First-principles data

- tetragonal Au₂BaGa₂ (I4/mmm), neutral H at an interstitial site, 25-atom supercell, elemental reference states: MACE-MPA-0 (machine-learned potential) ΔE_f 0.0 eV
- tetragonal ordered NbW₀.₈Mo₀.₂ (P4/mmm), (101) slab, film thickness 9.4 Å: r²SCAN surface formation energy 3.4 J m⁻²
- orthorhombic PtTa₅ (Cmmm): r²SCAN lattice constant a 3.348 Å, unit-cell edge length b 13.55 Å, unit-cell edge length c 4.605 Å, mass density 17.48 g/cm3, average nearest-neighbor distance 2.798 Å, min. internuclear distance 2.792 Å
- Ga2Al2AsSb3 (Cm), (010) surface, 4.3 Å film: rMS-RPBEl E_vac − E_VBM 5.1 eV
- hexagonal In₂Rh₃Y₃ (P6₃/mcm): HSE12s average DOS within approximately ±0.4 eV of the Fermi level 0.523 states/eV per atom
- monoclinic Cs₃GaO₆Tl₂ (C2/m): rMS-RPBEl CBM effective mass 0.30 m_0
- Y3Sc4N7 (I4mm), O substituting for N (site 7 of 7), 7.14% O: r²SCAN (remark: doubtful) calculated widest gap in the density of states around E_F 0.400 eV
- monoclinic AlAsGa₃N₃ (Pm), neutral vacancy on the Ga sublattice (site 1 of 6), 32-site supercell: r²SCAN mean outward displacement of first-shell atoms from the defect site -0.105 Å, maximum change in position of a host atom 2.044 Å
- trigonal Ag₂Ni₇ (P-31m), neutral vacancy on the Ni sublattice (next to 6 Ag and 6 Ni), 27-site supercell: rVV10 average DOS within approximately ±0.4 eV of the Fermi level 1.392 states/eV per atom, spin polarisation near the Fermi level -61.40 %, maximum local spin moment 0.641 μB
- Hf2Si (I4/mcm), Ni substituting for Hf, 25% Ni: PBEsol+DMFT highest long-lived on-site d-electron moment in the paramagnetic (PM) phase 0.061 μB, largest instantaneous d-shell moment m_inst 1.049 μB
- trigonal IrNaS₂ (P-3m1): SCAN+rVV10 (remark: doubtful: it includes the strain energy of another functional's geometry) ΔH_f -0.9 eV/atom
- orthorhombic MoNb₂TaW₂ (Amm2): GGA-PBEsol B_0 247 GPa
- cubic CrW (Pm-3m), (110) slab, film thickness 4.2 Å: GGA-PBEsol work function φ 4.7 eV
- monoclinic HgK₂Te₂ (C2/m): GGA-PBEsol CBM effective mass 0.27 m_0
- Ba2RuAlO6 (Fm-3m): HSEsol (remark: not the ground state) calculated widest gap in the density of states around E_F 1.714 eV, calculated ε(lowest unoccupied) − ε(highest occupied) 1.714 eV, maximum local spin moment 2.010 μB
- tetragonal CoFe₂MnNi₈ (P4/mmm), neutral vacancy on the Fe sublattice, 48-site supercell: GGA-PBEsol average DOS within approximately ±0.4 eV of the Fermi level 1.007 states/eV per atom, spin polarisation near the Fermi level -19.80 %, M_tot per cell 55.4 μB, maximum local spin moment 2.898 μB
- tetragonal Mo₃NbW (I4mm): PET-OMat-S (machine-learned potential) lowest zone-center optical phonon frequency (negative if imaginary) 110.3 1/cm
- CaMg2Rh (Pnma), (010) surface, 7.8 Å film: HISS work function φ 3.2 eV
- tetragonal Ti₅WZn₂ (I4/mmm): r²SCAN lattice constant a 4.496 Å, unit-cell edge length c 12.64 Å
- hexagonal AsSc₂Se (P6₃/mmc): mBEEF (remark: doubtful: it includes the strain energy of another functional's geometry) ΔH_f -1.6 eV/atom
- cubic CoFeTaTi (F-43m): r2SCAN+rVV10 average DOS within approximately ±0.2 eV of the Fermi level 0.594 states/eV per atom, Fermi velocity averaged over the Fermi surface 3.473 10⁵ m/s, spin polarisation near the Fermi level 64.19 %, maximum local spin moment 1.421 μB
- trigonal HfS₃SnTe (P3m1), substitutional P impurity at the S site (site 1 of 3), 1/12 substitution: HSE06+D3(BJ) (remark: doubtful: it includes the strain energy of another functional's geometry) energy of substitution 2.4 eV
- hexagonal AlCTaZr (P6₃mc): r²SCAN ΔH_f -0.7 eV/atom
- Si4C3Ge (Pmn21), (010) surface, 11.5 Å film: GGA-PBEsol work function φ 4.5 eV
- monoclinic CdPSb (C2), (100) slab, film thickness 4.4 Å: HISS calculated band-gap energy 1.8 eV
- orthorhombic Au₃Sc (Pmmn), (100) slab, film thickness 9.6 Å: WC surface formation energy 1.5 J m⁻²
- LiTcF6 (Fm-3m), neutral Tc-on-Li antisite, 32-atom cell, from the pure elements: r²SCAN ΔE_f 3.6 eV
- tetragonal EuSn₂Zn₂ (P4/nmm), neutral Eu-on-Zn antisite (5-fold site), 30-atom supercell, elemental reference states: r²SCAN ΔE_f 1.3 eV
- tetragonal Co₆GaTa (P4/mmm): optPBE-vdW average DOS within approximately ±0.4 eV of the Fermi level 1.319 states/eV per atom, spin polarisation near the Fermi level -44.86 %, maximum local spin moment 1.378 μB
- MgSnP (R-3m), (10-11) surface, 7.6 Å film: r2SCAN+SOC work function φ 4.2 eV
- tetragonal AlCa₄Sn₃ (I4/mcm), (101) slab, film thickness 13.3 Å: GGA-PBEsol surface formation energy 0.9 J m⁻²
- hexagonal Rh₃Ru (P6₃/mmc), (0001) slab, film thickness 6.5 Å: r2SCAN+SOC (remark: doubtful) average DOS within approximately ±0.2 eV of the Fermi level 1.872 states/eV per atom